Calculated properties

Formula, Symmetry, Method, Result
Ti2VC2Si, P63mc, PW91, density of states within about 0.4 eV of the Fermi level 0.413 states/eV per atom
HfPtSi, F-43m, rVV10, bulk modulus 154 GPa